Computed values

compound & symmetry & system & functional & remark & excess energy per unit surface area vs. the bulk and free H$_2$ molecules [J m-2] \\
\hline
Ge-I(111) slab & - & H-passivated thin film, t = 10.0 Å & PBEsol & doubtful: it includes the strain energy of another functional's geometry & 0.275 \\
SiGe(11$\bar{2}$0) slab & P3m1 & H-passivated thin film, t = 6.0 Å & PET-MAD-S 1.6 (machine-learned potential) & - & 0.320 \\
diamond cubic Si & Fd-3m & (110) surface, 7.7 Å film, hydrogen-capped & PBEsol & - & 0.182 \\
4H-SiC(10$\bar{1}$0) slab & - & H-passivated thin film, t = 5.3 Å & PET-MAD-S 1.6+D3(BJ) (machine-learned potential) & - & 0.282 \\